DFT results

At the ωB97M-V/SMD//B3LYP-D4 level, the second intermediate in the aqueous cleavage of the Ti-N bond of TiF3-NH2 (a cluster model of the oxidised surface of a nitride of Ti) by H3PO4 (3 further explicit waters, etchant at 1 mol/L, a path on which the metal first binds the new group; at this point: with the bond whole and a new group other than water on the metal) shows a Ti-N WBO (bond to leaving group) of 0.36, an IAO net charge q(Ti) of the central atom of 1.62 e and an IAO atomic charge on the departing N atom of -0.79 e.

At the ωB97M-V/SMD//B3LYP-D4 level, the third intermediate in the aqueous cleavage of the Ti-N bond of Ti(OH)3-NHTi(OH)3 (a cluster model of the oxidised surface of a nitride of Ti) by HO2⁻ (keeping its O-O bond) (3 further explicit waters, etchant at 1 mol/L, a path on which the metal first binds the new group; at this point: with the bond whole and a new group other than water on the metal) shows a Ti-N WBO (bond to leaving group) of 0.46, an IAO net charge q(Ti) of the central atom of 1.43 e and an IAO atomic charge on the departing N atom of -0.94 e.

According to ωB97M-V/SMD//B3LYP-D4, the second transition state in the aqueous cleavage of the Ti-N bond of Ti(OOH)(OH)2-NHTi(OH)3 (a cluster model of titanium nitride in peroxide) by H2O2 (keeping its O-O bond) (3 further explicit waters, etchant at 1 mol/L, a path on which the metal first binds the new group; at this point: H transfer) has a Ti-N WBO (bond to leaving group) of 0.61, an IAO net charge q(Ti) of the central atom of 1.46 e and an IAO atomic charge on the departing N atom of -0.93 e.